Compound	Symmetry	Theory	Transverse acoustic velocity vT in polycrystalline form [km s⁻¹]	Debye temperature (elastic) [K]
Y₃LuCo₄C₄	I-42m	MACE-MPA-0 (machine-learned potential)	3.042	411.6